We ran HSE06 on r²SCAN geometries on a Zn atom (bonded to 4 O at 1.91 to 1.97 Å) in amorphous InGaZnO4 of low density (5.53 g/cm³) (defect-free, quenched sample 1) (remark: such values missed their lab check; a learned potential made the glass) and found that its ⁶⁷Zn NMR quadrupolar coupling parameter C_Q is 43.2 MHz.

When the $\mathrm{C_{Si}}$-$\mathrm{Cu_{i}}$ complex in quartz (SiO$_2$) (P3$_2$21) (charge 0, spin 1/2, about C2 symmetry, nucleus: O with 2 Si at 1.62 to 1.63 Å, 4.26 Å from the atom with the most spin, mean of 2 alike) is calculated with HSE06, the smallest-magnitude principal value of the ¹⁷O hyperfine tensor is -0.43 MHz, the intermediate-magnitude principal value of the ¹⁷O hyperfine tensor is -0.49 MHz, the principal component of A(¹⁷O) with the largest absolute value is -3.34 MHz and the core-polarization contribution to the ¹⁷O isotropic hyperfine coupling constant is 0.66 MHz.